Computed values

HSE06 on r2SCAN+rVV10 geometries gives zinc blende AlN with Mg on 8.33% of the cation sites and Ge on 8.33% of the cation sites (stress-free, one quasi-random Al40Mg4Ge4N48 cell) (remark: not checked against measurements) a highest filled level relative to the wurtzite phase's (aligned at the anions) of 0.28 eV and a lowest empty level relative to the wurtzite phase's (aligned at the anions) of -0.48 eV.

GGA-PBEsol predicts that Y-doped polar orthorhombic HfO₂ (Pca2₁) with Y on 6.25% of cation sites, compensating vacancies on 1.56% of O sites, and the dopants filling adjacent cation planes normal to b in turn (zero stress, Hf₃₀Y₂O₆₃ supercell, single domain, axis 1 ∥ long axis, axis 3 ∥ P (fluorite reference)) (remark: not checked against measurements) has a piezoelectric constant d33 of -2.4 pm/V, a piezoelectric constant d31 of -2.4 pm/V, a piezoelectric constant d32 of -2.2 pm/V, a piezoelectric constant d15 of -2.8 pm/V, a piezoelectric constant d24 of 7.4 pm/V and a piezoelectric constant d33,f of a clamped film (along c) of -3.90 pm/V.

LAK on r2SCAN geometries gives crystalline InGaZnO₄ (R3m) containing 7.7×10²⁰ cm⁻³ of substitutional Sc on 6.25% of the Ga positions (ordered uncharged dopants in a crystal with separate gallium and zinc layers, r2SCAN-optimized lattice of the undoped material, spin-orbit effects ignored) (remark: not checked against measurements) a dopant scattering potential for electrons (rms matrix element times cell volume, between states 0.60 Å⁻¹ apart and 1.09 eV from the band edge) of 54 eV Å³.

r2SCAN on HSE06 geometries predicts that La on Zr's site next to N on O's site in monoclinic ZrO2 (P21/c) (charge -1, spin 1/2, on the O site with 4 Zr at a mean 2.21 Å, about C1 symmetry, nucleus: O with 4 Zr at 2.12 to 2.36 Å, 2.6 Å from the atom with the most spin) (remark: this charge is never the stable one; in a test radical the isotropic part was over 25% off the all-electron value) has an isotropic ¹⁷O hyperfine coupling a of -16.3 MHz and an axial ¹⁷O hyperfine coupling b (A∥ = a + 2b) of -6.35 MHz.

r2SCAN+rVV10 predicts that GaN(0001), with NH2 on three in four of the top Ga atoms and NH3 on the rest, after replacing 5.7 NH2 per nm² by Cl (1.05 nm² cell) (remark: from a provisional projection; the polar slab has an unscreened field) has a mean Cl-Ga ICOHP (added Cl bonded to 1 Ga) of -6.13 eV and a mean Cl-Ga bond order ICOBI (added Cl bonded to 1 Ga) of 0.75.

r²SCAN gives Co substituting for Sc at the Σ3 (112)[1-10] symmetric tilt grain boundary in L12 Al3Sc (0.61 solute atoms per nm²) (remark: not checked against measurements) a segregation energy from the same sort of site in bulk Al3Sc (negative if bound) (most stable site) of -1.28 eV.

r²SCAN predicts that an O atom (bonded to 1 In and 3 Zn; 3.05 Å from the defect) at an O vacancy (charge 0; the missing O was bonded to 2 In and 1 Zn; nearest metals In at 2.0 Å, In at 2.1 Å, Zn at 2.6 Å, Zn at 2.8 Å and Zn at 3.4 Å) in amorphous indium zinc oxide with an atomic In:Zn ratio of 1:3 (remark: not checked against measurements; a learned potential made the glass; it may ionize in a larger cell; with the core hole its sign may differ) has an initial-state O 1s binding-energy shift (relative to its element's mean in the defect-free film) of 0.23 eV and an initial-state O 1s binding-energy shift (relative to the same atom without the defect) of 0.00 eV.

optB88-vdW//rev-vdW-DF2 gives SiCl₂F adsorbed on CoSi₂(110) exposing both Co and Si atoms (remark: the same calculation in rev-vdW-DF2 missed its lab check) a formation energy (against HF(g), SiH4(g), HCl(g) and H2(g)) of -3.94 eV.

HSE06 on r2SCAN geometries predicts that a Ga atom (bonded to 5 O; 3.98 Å from the defect) at an O vacancy holding one H (charge -1; as H on metal; the missing O was bonded to 2 In and 2 Ga; nearest metals Ga at 1.9 Å, In at 2.1 Å, In at 2.2 Å, Ga at 2.3 Å and Ga at 3.6 Å) in amorphous In-Ga oxide (In:Ga = 1:1) (remark: such values missed their lab check; a learned potential made the glass; metals trap two of the electrons, and in HSE06 such forms are almost never as stable as charge +1) has a quadrupole coupling C_Q of ⁷¹Ga of 22.1 MHz.

HSE06 on r2SCAN geometries predicts that an O atom (bonded to 3 In and 1 Zn; 2.60 Å from the defect) at an O vacancy holding two H (charge 0; as two H on metals; the missing O was bonded to 3 In; nearest metals In at 2.0 Å, In at 2.3 Å, In at 2.5 Å, Zn at 2.9 Å and In at 3.4 Å) in amorphous In-Zn oxide (In:Zn = 5:1) (remark: such values missed their lab check; a learned potential made the glass) has a quadrupole coupling C_Q of ¹⁷O of 1.05 MHz.

one-shot HSE06 on r2SCAN+rVV10 orbitals and geometries predicts that a vacuum-separated HfO₂ (001) slab containing 3 cation planes and constructed from the non-centrosymmetric orthorhombic structure (space group Pca2_1) (polar axis along c, 1×2 supercell, 1 O²⁻ transferred from the negative to the positive surface per 52 Å²) (remark: not checked against measurements; the bare film is only metastable; it may have no barrier to the lower form; only metastable) has an energy change from the bare film (per pair of charges put on the faces, negative if favorable) of -2.159 eV and a change in ionisation energy from the bare film (from the bulk band edge, mean of both faces) of 0.60 eV.

r2SCAN+rVV10 gives the reaction O-In(NMe2)2* + H2O → O-In(NMe2)(OH)* + HNMe2 (co-reactant's ligand exchange; following O-H* + In(NMe2)3 → O-In(NMe2)2* + HNMe2; the grafted In is bonded to one O and two OH of the surface) on hydroxylated β-Ga2O3(010), with 5.8 terminal OH and 5.8 bridging OH per nm² (1.37 nm² cell) (remark: other bonds change too) a zero-point correction to the reaction energy (from the separated reactants to the separated products) of 0.13 eV.

ωB97M-V//ωB97X-D3(BJ) predicts that the gas-phase dissociation MnEt(CO)4⁻ (rearranged) → Mn(CO)4 + C2H5⁻ (remark: not checked against measurements; the double hybrid and the other functionals disagree; far from the other functionals; a ground state's spin is unsure) has a dissociation energy at 0 K of 4.20 eV.

r²SCAN gives one Ar atom captured by the N monovacancy in trigonal tantalum heminitride (P-31m, trigonal) (lowest of the inequivalent N sites, Ar coordinated by 4 Ta and 2 N, host Ta relaxed off the lattice sites) (remark: rough, from a coarse k-mesh) a relaxation volume of 17.4 Å³.

rev-vdW-DF2 predicts that an ordered monolayer of the phosphonic acid C18H39O3P (R-PO(OH)2 → RPO3H* + H*, R = octadecyl, H* on a surface anion) on adsorbate-free RuO₂(110) (coverage 2.55 molecules nm⁻², 1 per surface cell) (remark: this kind of calculation missed its lab check; r2SCAN+rVV10's magnetism here may be an artefact; without spin, though the layer may be magnetic) has a monolayer thickness (from the uncoated surface's top atom to the molecules', not counting H) of 12.5 Å.

a mean-field microkinetic model on RPBE//rev-vdW-DF2 (worse than guessing on published processes) predicts that thermal ALD of W on W(110) from WH2Cp2, then (CH3)3CNH2 (doses: 10 Pa for 2 s then 100 Pa for 10 s, with 5 s purges) (remark: this model missed its lab check; the precursor already loosens a ligand as it lands; the model has no sink for the precursor's carbon, so any that stays limits growth; no growth of W, with solid C favoured; that may be false, as this functional puts deposition too far uphill) has a net W growth per cycle (100 °C) of 0.00 atoms/nm², a net W growth per cycle (200 °C) of 0.00 atoms/nm², a net W growth per cycle (300 °C) of 0.00 atoms/nm² and a net W growth per cycle (400 °C) of 0.00 atoms/nm².

GGA-PBEsol predicts that the band of the wag of NH2 bonded to Hf (mixed with the torsion of NH2 bonded to Hf; 3 modes per cell) at the reacting site after the step N-HfCl(NH2)2* + NH3 → N-Hf(NH2)3* + HCl (earlier: HfCl4 binds at N-H and loses Cl as HCl, then NH3 replaces the grafted group's Cl with NH2, releasing HCl (twice)) on β-Si₃N₄(0001) with 6.0 NH₂/nm² and 6.0 NH/nm² (1.5 nm² surface cell) (remark: such values missed their lab check in r2SCAN+rVV10; the product may have lower forms; less sure, as it couples to atoms that were held) has a harmonic wavenumber (intensity-weighted mean) of 452 cm-1.

HISS + transition-state theory with r2SCAN prefactors gives hydrogen interstitial defect in a-In-Ge-O, In/Ge = 5/1 (average over sites) (remark: a learned potential made the glass; not checked against measurements; leaves out hops that are too fast for the theory, which lowers the mean) a log10 of the lowest-barrier hop's rate per second (charge +1, the proton moves to another O, at 400 °C) of 7.9.

rev-vdW-DF2 predicts that an ordered monolayer of the thiol C4H10S (R-SH → RS* + H*, R = butyl, H* on a surface anion) on unpassivated (110) face of rutile-structured GeO₂ (coverage 2.8 molecules nm⁻², 1 per surface cell) (remark: sensitive to the slab's thickness) has a number of gauche bonds in the tails of 0 per cell, a mean number of bonds to the surface of 1 per molecule and a bond length from the molecule's S to the surface's Ge of 2.31 Å.

r²SCAN predicts that vacancy-assisted scandium migration in cubic titanium mononitride (Fm-3m, cubic) (Ti-site substitutional–vacancy pair, vacancy also on the Ti site) has a Bader charge of Sc (in the lowest state) of 1.78 e, a magnetic moment of Sc (in the lowest state) of 0 μB, a relaxation volume (in the lowest state) of 0.1 Å³ and a shortest Sc-N distance (in the lowest state) of 2.16 Å.

r2SCAN+rVV10 gives the band of the in-plane vibration of H bonded to three Ir (the lower in wavenumber of 2 such; one mode per cell) at the reacting site before the step NMe2* + H* → HNMe2 (earlier: HNMe2 dissociates at a bond to H) on Ir(111) (clean) (1.0 nm² surface cell) (remark: such values missed their lab check in r2SCAN+rVV10) a harmonic wavenumber of 605 cm-1 and a harmonic wavenumber with D in place of H of 428 cm-1.

HSE06 on r2SCAN geometries gives a Ga atom (bonded to 4 O; to 5 O without the defect; 1.87 Å from the defect) at an O vacancy (charge +2; the missing O was bonded to 3 Ga; nearest metals Ga at 1.9 Å, Ga at 2.2 Å, Ga at 2.8 Å, Ga at 3.0 Å and Ga at 3.3 Å) in amorphous indium gallium oxide with an atomic In:Ga ratio of 1:5 (remark: such values missed their lab check; a learned potential made the glass; includes a lasting rearrangement of the glass) a quadrupole coupling C_Q of ⁷¹Ga of -27.9 MHz.

ωB97X-D3(BJ) predicts that the transition state of the gas-phase ligand exchange Ir(Me-amd)(CO)2 + Al(CH3)3 → Ir(CH3)(CO)2 + Al(Me-amd)(CH3)2 (singlet path, step 1 of 2; Me-amd: N,N'-dimethylacetamidinate) has a Ir-N distance (bond that the reaction breaks) of 2.13 Å, a Ir-N Mayer bond order (bond that the reaction breaks) of 0.64, a Al-C distance (bond that the reaction breaks) of 2.07 Å, a Al-C Mayer bond order (bond that the reaction breaks) of 0.83, a Ir-C distance (bond that the reaction forms) of 2.50 Å and a Ir-C Mayer bond order (bond that the reaction forms) of 0.23.

HSE06+D3(BJ)//r2SCAN+rVV10 predicts that a single Sb adatom on bare GaAs(110) (unreacted with the surface) (remark: the same calculation in r2SCAN+rVV10 missed its lab check) has a binding energy against the free atom (positive if bound) of 2.08 eV.